## LaYIrZn (F-43m, #216)
r2SCAN results
partial DOS of La 5d states at E_F per eV and La atom: 0.61
partial DOS of La 4f states at E_F per eV and La atom: 0.078
partial DOS of Y 4d states at E_F per eV and Y atom: 0.42
partial DOS of Ir 5d states at E_F per eV and Ir atom: 0.31
partial DOS of Zn 3d states at E_F per eV and Zn atom: 0.010

## AgBi2PtO6 (R3, #146)
r2SCAN results
partial DOS of Ag 4d states at E_F per eV and Ag atom: 0.21
partial DOS of Bi 6s states at E_F per eV and Bi atom: 0.27
partial DOS of Bi 6p states at E_F per eV and Bi atom: 0.071
partial DOS of Pt 5d states at E_F per eV and Pt atom: 0.78
partial DOS of O 2p states at E_F per eV and O atom: 0.44

## Mn2Co3Zn (Cmmm, #65)
r2SCAN results
partial DOS of Mn 3d states at E_F per eV and Mn atom: 0.53
partial DOS of Co 3d states at E_F per eV and Co atom: 0.86
partial DOS of Zn 3d states at E_F per eV and Zn atom: 0.034

## VCrMn2 (P4/mmm, #123)
r2SCAN results
partial DOS of V 3d states at E_F per eV and V atom: 0.21
partial DOS of Cr 3d states at E_F per eV and Cr atom: 0.37
partial DOS of Mn 3d states at E_F per eV and Mn atom: 0.14

## MnNi12Cu3 (P4/mmm, #123)
r2SCAN results
partial DOS of Mn 3d states at E_F per eV and Mn atom: 0.21
partial DOS of Ni 3d states at E_F per eV and Ni atom: 0.80
partial DOS of Cu 3d states at E_F per eV and Cu atom: 0.25

## CaAgAu2Ga (I-4m2, #119)
r2SCAN results
partial DOS of Ca 3d states at E_F per eV and Ca atom: 0.30
partial DOS of Ag 4d states at E_F per eV and Ag atom: 0.051
partial DOS of Au 5d states at E_F per eV and Au atom: 0.070
partial DOS of Ga 4s states at E_F per eV and Ga atom: 0.10
partial DOS of Ga 4p states at E_F per eV and Ga atom: 0.58

## Ni8AlSi2 (Immm, #71)
r2SCAN results
partial DOS of Ni 3d states at E_F per eV and Ni atom: 0.49
partial DOS of Al 3p states at E_F per eV and Al atom: 0.19
partial DOS of Si 3p states at E_F per eV and Si atom: 0.21

## V2CuGa (Pmmm)
r2SCAN results
partial DOS of V 3d states at E_F per eV and V atom: 0.69
partial DOS of Cu 3d states at E_F per eV and Cu atom: 0.14
partial DOS of Ga 4s states at E_F per eV and Ga atom: 0.020
partial DOS of Ga 4p states at E_F per eV and Ga atom: 0.15

## Mg5Pd6Zn (Immm, #71)
r2SCAN results
partial DOS of Pd 4d states at E_F per eV and Pd atom: 0.23
partial DOS of Zn 3d states at E_F per eV and Zn atom: 0.006

## TaNb2W5 (I4/mmm, #139)
r2SCAN results
partial DOS of Ta 5d states at E_F per eV and Ta atom: 0.31
partial DOS of Nb 4d states at E_F per eV and Nb atom: 0.30
partial DOS of W 5d states at E_F per eV and W atom: 0.34

## Zr2MnAl (P4/mmm)
r2SCAN results
partial DOS of Zr 4d states at E_F per eV and Zr atom: 0.66
partial DOS of Mn 3d states at E_F per eV and Mn atom: 0.37
partial DOS of Al 3p states at E_F per eV and Al atom: 0.20

## HfNiPtGa (F-43m, #216)
r2SCAN results
partial DOS of Hf 5d states at E_F per eV and Hf atom: 0.64
partial DOS of Ni 3d states at E_F per eV and Ni atom: 0.79
partial DOS of Pt 5d states at E_F per eV and Pt atom: 0.31
partial DOS of Ga 4s states at E_F per eV and Ga atom: 0.037
partial DOS of Ga 4p states at E_F per eV and Ga atom: 0.33